Calculated properties

We ran r²SCAN+rVV10 on AgErSe<sub>2</sub> [R-3m] and found that its density is 7.70 g/cm³ and its energy above competing phases is 35 meV/atom. In experiments on AgErSe2 (P212121), the density is 7.32 g/cm³ (directly measured, not X-ray density).
When CuCoF<sub>6</sub> [P-1] is calculated with r²SCAN+U, the density is 4.27 g/cm³.
We ran DFT (r2SCAN) on Na2UF6 [Immm] and found that its density is 5.31 g/cm³, its energy above competing phases is 9 meV/atom and its cohesive energy is 5.05 eV/atom. In the lab, it shows a density of 5.06 g/cm³ (γ, orthorhombic, X-ray diffraction).
We ran DFT (PBE) on Cr2PtAu [P4/mmm] and found that its density is 13.62 g/cm³, its energy above competing phases is 46 meV/atom, its cohesive energy is 4.33 eV/atom and its states at Fermi level is 0.68 per eV per atom.
When Na<sub>2</sub>LiBiF<sub>6</sub> [Pmn2<sub>1</sub>] is calculated with r²SCAN+rVV10, the density is 4.85 g/cm³, the energy above competing phases is 63 meV/atom and the cohesive energy is 4.03 eV/atom.
We ran DFT (r2SCAN) on Mn2Ni4InSn [R-3m] and found that its density is 8.79 g/cm³, its energy above competing phases is 28 meV/atom, its cohesive energy is 4.07 eV/atom and its states at Fermi level is 0.57 per eV per atom.
When NbHSe2 [P63/mmc] is calculated with vdW-DF-cx, the density is 6.32 g/cm³ and the energy above competing phases is -59 meV/atom.
We ran DFT (r2SCAN) on Ba2AgO3Br [Cmcm] and found that its density is 5.26 g/cm³, its energy above competing phases is 60 meV/atom and its cohesive energy is 4.28 eV/atom.
When Ti<sub>3</sub>Fe<sub>17</sub> [I4/mcm] is calculated with DFT (r2SCAN), the density is 6.90 g/cm³, the energy above competing phases is 305 meV/atom, the cohesive energy is 4.46 eV/atom and the states at Fermi level is 0.56 per eV per atom.
When Dy<sub>2</sub>SiPo [R-3m] is calculated with DFT (r2SCAN), the density is 8.23 g/cm³ and the states at Fermi level is 0.112 per eV per atom.
When Lu2Cu2Se3S [P21] is calculated with r²SCAN+D4, the density is 7.97 g/cm³ and the energy above competing phases is 50 meV/atom.
We ran DFT (r2SCAN) on delafossite LuAgO<sub>2</sub> and found that its density is 8.31 g/cm³, its energy above competing phases is -4 meV/atom and its cohesive energy is 5.66 eV/atom.